{"formula": "an O dangling bond (backed by two Al) near the interface of amorphous Al2O3 on monolayer MoS2", "case": "1.7 Å into the amorphous Al2O3 from interface 1, total charge 0, reaction: O-H + H′2 → O-H′ + HH′", "xc": "RPBE", "remark": "one path at one site in one model; an end point may not be fully relaxed; more than one step, with one saddle converged; not checked against measurements", "reverse barrier [eV]": 1.05}